Computed values

PBE+D3(BJ) run on Ta3WS7Se [P3m1] finished: mass per unit volume = 7.709 g cm⁻³, avg. NN distance r_NN = 2.462 Å, cell parameter a = 3.280 Å, length of lattice vector c = 23.81 Å, average nearest-neighbor distance at the 6-coordinate W site = 2.434 Å
rev-vdW-DF2 run on germanium selenide [F-43m, #216] finished: mass per unit volume = 4.029 g cm⁻³, avg. NN distance r_NN = 2.728 Å, cell parameter a = 6.299 Å, shortest interatomic distance involving Ge = 2.728 Å; vs experiment: GeSe (orthorhombic, Pnma): density 5.52 g/cm³
DFT-PBE run on PdNi3 [Cmmm, #65] finished: mass per unit volume = 9.495 g cm⁻³, avg. NN distance r_NN = 2.448 Å, cell parameter a = 2.663 Å, cell length b = 4.353 Å, length of lattice vector c = 8.523 Å, average nearest-neighbor distance at the 10-coordinate Pd site = 2.598 Å
DFT-PBEsol run on Fe3Ni5Pt8 [Amm2] finished: mass per unit volume = 16.06 g cm⁻³, avg. NN distance r_NN = 2.615 Å, cell parameter a = 2.682 Å, cell length b = 5.371 Å, length of lattice vector c = 29.03 Å, average nearest-neighbor distance at the 12-coordinate Ni site = 2.639 Å
DFT (r2SCAN) run on In2B2AsSb3 [Pmm2] finished: mass per unit volume = 5.847 g cm⁻³, avg. NN distance r_NN = 2.423 Å, cell parameter a = 4.008 Å, cell length b = 4.026 Å, length of lattice vector c = 12.17 Å, average nearest-neighbor distance at the 4-coordinate B site = 2.344 Å
DFT-PBEsol run on ZrSrAs2 [R-3m, #166] finished: mass per unit volume = 5.667 g cm⁻³, avg. NN distance r_NN = 2.821 Å, cell parameter a = 3.979 Å, length of lattice vector c = 21.08 Å, average nearest-neighbor distance at the 6-coordinate As site = 2.899 Å
DFT-PBEsol run on AlGa2P3 [P3m1, #156] finished: mass per unit volume = 3.550 g cm⁻³, avg. NN distance r_NN = 2.357 Å, cell parameter a = 3.853 Å, length of lattice vector c = 9.436 Å, average nearest-neighbor distance at the 4-coordinate Ga site = 2.358 Å
DFT-PBE run on EuGeN2 [P3m1, #156] finished: mass per unit volume = 6.488 g cm⁻³, avg. NN distance r_NN = 2.015 Å, cell parameter a = 3.553 Å, length of lattice vector c = 5.912 Å, average nearest-neighbor distance at the 4-coordinate Ge site = 2.051 Å